Computed values

1. Hf6TiN7 (No. 139): MACE-MPA-0 (machine-learned potential) shear modulus (Hill average) 131.8 GPa, Young's modulus (Hill average) 341.8 GPa, elastic constant C11 453.6 GPa, elastic constant C12 222.2 GPa, elastic constant C13 166.9 GPa, elastic constant C33 500.6 GPa